Computed values

With DFT-r2SCAN, we obtain for the (001) face of orthorhombic sodium copper fluoride (NaCuF<sub>3</sub>) [Pnma, no. 62] (d<sub>slab</sub> = 8.1 Å) (remark: doubtful: two programs disagree under PBEsol) a max. atomic spin moment m<sub>s</sub> of 0.779 μ_B.